Calculated properties

CaP (P6̄2m, #189) by LDA+SOC -> computed band gap 0.22 eV
(001) NiWO₄ surface (P2₁/c, #14), 5.0 Å slab by r2SCAN+SOC -> computed band gap 2.00 eV [measured: bulk NiWO4 (wolframite, P2/c): band gap = 2.97 eV]
V₂CdCl₆ (C2/m, #12), nanosheet, 1 layer thick by HISS (remark: not the ground state) -> computed band gap 4.68 eV
Al3GaS6 (Cm) by DFT-PBEsol -> computed band gap 2.61 eV
zinc-blende AlAs (F-43m) by PBE0@PBE -> computed band gap 2.73 eV [measured: band gap = 2.13 eV (indirect)]
NiAlS2 (I-42d) by mBEEF -> computed band gap 0.00 eV
(001) Ti₂Sn surface (I4/mmm, #139), 4.5 Å slab by DFT-HSE06 -> computed band gap 0.00 eV
ZrSi₃S₈ (P3̄m1, #164) by r2SCAN+rVV10 -> computed band gap 0.52 eV
(0001) NiSnSb surface (R3̄m, #166), 21.1 Å slab by DFT-HSE06 -> computed band gap 0.00 eV
(110) Ta₃V₂C₅ surface (I4/mmm, #139), 6.5 Å slab by DFT-HSE06 -> computed band gap 0.00 eV
PtSnNb2S8 (Pm), sheet, 2 layers by DFT-HSE06 -> computed band gap 0.00 eV
(110) Mo₃Cr₄ surface (I4/mmm, #139), 10.5 Å slab by v2-sregTM -> computed band gap 0.00 eV